formula	system	theory	remark	energy of charge state q minus the mean energy of states q−1 and q+1 (q is never stable when positive) [eV]
a-InGaZnO4 at a low density of 5.53 g/cm³	O vacancy holding one H (charge 0; as H on metal; the missing O was bonded to 1 In and 2 Ga; nearest metals Ga at 1.6 Å, In at 2.1 Å, Ga at 2.4 Å, In at 3.5 Å and Zn at 3.5 Å)	HSE06	not checked against measurements; a learned potential made the glass	0.91